Simulation summary

Compound, Symmetry, System, Functional, Remark, Result
HfCoPtSi2, Cmme, -, r2SCAN, -, net magnetic moment 0.18 μB/atom
ThCr2Si2-type LaPd2As2, -, -, r2SCAN, doubtful: it includes the strain energy of another functional's geometry, formation energy -0.99 eV/atom
Ti3SiSe8, C2/m, "-2.4% equibiaxial strain in (100), other strain components zero", PBEsol, -, "density of states within about 0.4 eV of the Fermi level 0.351 states/eV per atom; energy relative to the unstrained cell 13.50 meV/atom; mean in-plane stress, positive in tension -4.584 GPa"
cadmium iodide, -, 2D sheet, rSCAN, -, mean in-plane Young's modulus of the sheet 24.31 N/m